Compound  Space group  Case  Method  Result
Ga2 Si1 Te1  I-42d  -  r2SCAN+rVV10  average volume per atom 25.5 Å^3/atom
Ir1 Os1 V1 Zn1  F-43m  -  r2SCAN meta-GGA  magnetic moment 0.00 μB/atom
As1 Br8 Cl24 I12 Sb3  P-1  -  r2SCAN+D4  computed band gap 0.89 eV
ScVO3  R-3  -  HSE06 hybrid DFT  heat of formation -3.21 eV atom⁻¹
Ru2 Sc1  Fd-3m  -  r2SCAN meta-GGA  bulk elastic modulus 201 GPa
monoclinic Cu2SiS3  -  -  r2SCAN meta-GGA  r2SCAN electronic dielectric constant 7.91
Hf1 Si6 Ti2 (103) surface  Cmcm  -  r2SCAN meta-GGA  surface formation energy 1.68 J m⁻²
Gd1 O6 Ta1 Ti1  Pna2_1  pair: Ta Ti  a learned potential  minimum ΔE_swap for one atom pair (MLIP energies and geometries, no DFT relaxation) 0.15 eV; machine-learned potential energy difference, lowest competing ordering minus the given structure, in cells relaxed by that potential and not by DFT (smallest cells, or any size if clearly below that structure) 1 meV atom⁻¹
Mg1 Se2 Zn1  Pmc2_1  -  HSE06 hybrid DFT  computed band gap 2.96 eV
As6 S5  P1  -  DD-r2SCANH with spin-orbit coupling  computed band gap 2.51 eV
Al1 Co3 O6  R3  -  r2SCAN meta-GGA  G-modulus 165 GPa; E 412 GPa
Cs3 K1 Li2 O8 P2  P2_1/m  -  r2SCAN meta-GGA  heat of formation -2.45 eV atom⁻¹
Ti4Ge7MoF32  P1  -  r2SCAN+U+rVV10  G-modulus 11 GPa; E 28 GPa
F6 K1 La1 O1 Ti1  P2_1  -  r2SCAN meta-GGA  magnetic moment 0.00 μB/atom
Cu2 O7 Th1 Ti2  P4_22_12  -  HSE06 hybrid DFT  computed band gap 1.99 eV
Ba1 O4 Si1 Sr1  P2_12_12_1  -  PBEsol, at the excited state's structure  E_CBM − E(Ce³⁺ 5d) 1.20 eV